* Na6Rb3SbAs2O12 (I222, no. 23): LAK (remark: doubtful: it includes the strain energy of another functional's geometry) E_f -1.93 eV atom⁻¹
* CdCrO6I(11-20) slab (P312, no. 149), d_slab = 10.2 Å: PBEsol (remark: not the ground state) conduction band minimum below the vacuum level 5.12 eV
* SrAl2H2 (P-3m1), (11-20) surface, 6.8 Å film: HSE06 density of states N(E) averaged over approximately E_F ± 0.2 eV 0.401 states/eV per atom
* NbNiSi (P4/nmm), (100) surface, 7.1 Å film: r2SCAN average nearest-neighbour interatomic distance 2.389 Å, separation of the film's two opposite outermost atomic planes 5.617 Å, minimum nearest-neighbour distance 2.269 Å
* Pd4Mn(110) slab (I4/m, no. 87), d_slab = 12.9 Å: PBEsol (remark: not the ground state) work function Φ 4.83 eV
* MnS5F (P1, no. 1): HSE06 density of states N(E) averaged over approximately E_F ± 0.2 eV 0.250 states/eV per atom, electron spin polarization in an energy window around E_F 32.38 %, largest local spin magnetic moment μ_spin 4.069 μB
* InMnF3 (Ama2), (100) surface, 8.1 Å film: HSEsol (remark: not the ground state) largest local spin magnetic moment μ_spin 4.329 μB
* AlB2-type YB2 (P6/mmm), Ta substituting for Y, 1 in 8: PBEsol density of states N(E) averaged over approximately E_F ± 0.4 eV 0.281 states/eV per atom
* Sc2W2C3 (P-1): r2SCAN+SOC density of states N(E) averaged over approximately E_F ± 0.4 eV 0.327 states/eV per atom
* NiRh5, film, in (110) orientation,, ~8 Å thick ({100} of the parent cubic lattice), outermost Ni replaced by Pd: HSE06 theoretical energy band gap 0.00 eV
* LuFrS2, film, in (11-20) orientation,, roughly 8 angstroms thick, using the ordered phase's crystallographic axes, outermost francium atoms replaced by potassium: HSE06 VBM depth below vacuum 5.11 eV
* IrMoTaTi (F-43m, no. 216): r2SCAN+SOC density of states N(E) averaged over approximately E_F ± 0.2 eV 0.239 states/eV per atom, average v_F 4.186 10⁵ m/s
* WTiN2 (P3m1, no. 156), V(N)^{0} (next to 3 Ti and 1 W), 32-atom simulation cell: r2SCAN density of states N(E) averaged over approximately E_F ± 0.4 eV 0.524 states/eV per atom
* In4Rh2IrBa (R-3m, no. 166): PET-OMat-S (machine-learned potential) elastic constant C44 32.91 GPa, ν_VRH 0.269, v_L (polycrystal) 3.525 km s⁻¹, transverse wave speed c_T in a polycrystalline solid 1.983 km s⁻¹, elastic-constant Debye temperature T_D 230.6 K
* Al4Ga4AsSb7 (P1, no. 1): r2SCAN a-axis lattice constant 4.318 Å, lattice parameter b 7.458 Å, c 14.93 Å
* GaCuPt4(100) slab (C2/m, no. 12), d_slab = 5.5 Å: PET-MAD-S 1.6 (machine-learned potential) E_surf 1.67 J/m^2
* Bi2Rh (P21/c, no. 14): PBEsol density of states N(E) averaged over approximately E_F ± 0.4 eV 0.356 states/eV per atom
* TlRuTeO6 (P312, no. 149), Li(i)^{0}, 27-atom simulation cell: BEEF-vdW density of states N(E) averaged over approximately E_F ± 0.4 eV 0.372 states/eV per atom, electron spin polarization in an energy window around E_F -30.91 %, total spin moment m_s of the cell 3.652 μB, largest local spin magnetic moment μ_spin 1.034 μB
* tetragonal strontium molybdate, Sc(Mo), 1 in every 4 substituted: revTPSS total spin moment m_s of the cell 3 μB, largest local spin magnetic moment μ_spin 0.540 μB
* MgCd4S5 (I-4m2): rSCAN theoretical energy band gap 1.85 eV
* Mo2WTaP4(11-20) slab (P3m1, no. 156), d_slab = 4.8 Å: r2SCAN+SOC work function Φ 4.64 eV
* BiSn2Ba3O9 (P-3m1, no. 164), Bi(Sn)^{0}, 30-atom simulation cell: HLE17 density of states N(E) averaged over approximately E_F ± 0.4 eV 0.088 states/eV per atom
* AlCo4Mn2Ge (R-3m, no. 166), Fe(Mn), 1 in every 8 substituted: PBEsol ΔE_sub 0.06 eV
* FeCaB (P4/nmm, no. 129): r2SCAN density of states N(E) averaged over approximately E_F ± 0.4 eV 0.561 states/eV per atom, electron spin polarization in an energy window around E_F -44.12 %, largest local spin magnetic moment μ_spin 1.153 μB